Computed values

| crystal | case | method | remark | log10 of the uptake rate on TiN(100) over that on SiO2 at 250 °C |
|---|---|---|---|---|
| pristine TiN(100) against an amorphous SiO2 surface carrying 4.1 OH groups per nm² | initial uptake of MoOF4 after the inhibitor bis(dimethylamino)dimethylsilane (100 Pa; a layer with a one-molecule gap in each cell wherever it stays), precursor at 10 Pa | transition-state theory on r2SCAN+rVV10 (no better than guessing on published processes) | this method missed its lab check on sticking probabilities; first steps on ideal surfaces, not a film's selectivity; one patch of a glass that a learned potential made; the slab has a lower form; this approach missed its lab check on selectivity | 4.6 |